Simulation summary

Task: estimate the LAK on r²SCAN geometries result for an O atom (bonded to 3 In; 2.67 Å from the defect) at interstitial H (charge -1; as a hydroxyl; nearest metals Ga at 2.4 Å, In at 2.7 Å, In at 2.7 Å, In at 2.8 Å and In at 2.8 Å) in amorphous In-Ga-Zn oxide (In:Ga:Zn = 2:1:1) (remark: such values missed their lab check; a learned potential made the glass; metals trap two of the electrons, and in HSE06 such forms are almost never as stable as charge +1).
Answer: electric quadrupole coupling constant C_Q of the O-17 nucleus 4.17 MHz